Simulation summary

DFT (r2SCAN) predicts that TaCo4Ga3 (space group I4/mmm) has a bulk modulus of 199 GPa.
DFT (r2SCAN) predicts that As3Fe4Tb (space group C2/m, #12) has a bulk modulus of 90 GPa.
r2SCAN+U predicts that CsO12Ti2V3 (space group R-3c, #167) has a bulk modulus of 90 GPa.
r2SCAN+U predicts that LiO5V2 (space group Cmc21, #36) has a bulk modulus of 75 GPa.